compound; symmetry; theory; formation enthalpy with spin-orbit coupling [eV per atom]; N(E_F) including spin-orbit coupling [per eV per atom]
Cm3Os2O10; P-1, no. 2; r2SCAN meta-GGA; -2.370; 0.11
CmCH; C2/m, no. 12; r2SCAN meta-GGA; -0.463; 0.24
EuAl2CmO6; Imm2; r2SCAN meta-GGA; -3.373; 0.35
CeCm2O6; P-3m1, no. 164; r2SCAN meta-GGA; -3.290; 0.39